| compound | space group | case | method | S (600 K, doping 1e+18 cm⁻³) [μV/K] | S (600 K, doping 1e+19 cm⁻³) [μV/K] | S (600 K, doping 1e+20 cm⁻³) [μV/K] | S (600 K, doping 1e+21 cm⁻³) [μV/K] |
|---|---|---|---|---|---|---|---|
| orthorhombic ordered Ba$_{1.5}$Sr$_{0.5}$Sn | Ibam | hole-type charge carriers | HSE06 + SOC | 108 | 264 | 142 | 46 |
| CaGeO3 | C2/c | holes | r²SCAN + SOC | 759 | 560 | 363 | 169 |
| trigonal Bi$_2$CaMg$_2$ | P$\bar{3}$m1 | CB electrons | HSE06 + SOC | -562 | -395 | -211 | -70 |
| monoclinic AlRb$_6$Sb$_3$ | P2$_1$/m | hole-type charge carriers | HSE06 + SOC | 613 | 416 | 220 | 40 |